Calculated properties

Formula; Case; Method; Normal kinetic energy of the Si atom at 93.01 fs [eV]; Normal kinetic energy of the Si atom at 118.68 fs [eV]
clean Si₀.₅Ge₀.₅(100)-p(2×2) surface with buckled dimers; recoil ejection of Si from the surface, kick 25° from the outward normal at a random open azimuth to the Si atom, which has 3 Si-Ge bonds to the surface and lies 0.88 Å below the highest atom, 1.22 nm² cell at 0 K, one trajectory after a recoil of 6.818 eV; r2SCAN molecular dynamics; 0.58; 0.43